formula	space group	method	remark	mixing energy relative to SrAlGe and SrGaGe in the P-6m2 structure [meV/atom]
orthorhombic ordered SrAl0.5Ga0.5Ge	Pmm2, No. 25	PBEsol+D3(BJ)	doubtful: it includes the strain energy of another functional's geometry	0.945
hexagonal ordered SrAl0.75Ga0.25Ge	P-6m2, No. 187	PBEsol+D3(BJ)	doubtful: it includes the strain energy of another functional's geometry	0.635